Calculated properties

crystal	symmetry	case	method	remark	result
C14H14NiO16	P-1, no. 2	-	DFT (r2SCAN)	doubtful	hole mass (harmonic mean over directions) 8.033 m_e
CuAgCdGeSe2Te2	P1	-	hybrid DFT (HSE06)	-	calculated band gap 0.67 eV
PtPdGeSi	Pm, no. 6	+2% uniaxial strain along [001]	DFT (r2SCAN)	-	longest distance from Pt to its first shell of neighbours 3.055 Å; mean transverse strain -0.699 %
CuInSn6	R-3, no. 148	-2.4% uniaxial strain along [1-100]	BEEF-vdW	-	calculated band gap 0.00 eV
RbMgP	P4/nmm	-	hybrid DFT (HSE06)	-	calculated smallest direct gap 2.353 eV; shear modulus (Hill average) 19.64 GPa; Young's modulus (Hill average) 47.50 GPa; elastic constant C11 74.76 GPa; elastic constant C12 9.65 GPa; elastic constant C13 15.18 GPa
S2As2O9	P21/c	at 0.5 GPa	rVV10	without LO-TO splitting	top optical phonon 1205 cm-1
CoSn4	Ccce, no. 68	-	HISS	-	volume 21.4 Å³/atom
Ti4N3O	Cmmm, no. 65	on the lattice of Ti4C3O	PBEsol+DMFT	-	largest lasting moment of a d shell in the paramagnet 0.102 μB; largest instantaneous moment of a d shell 1.450 μB; mass enhancement of the quasiparticles 1.230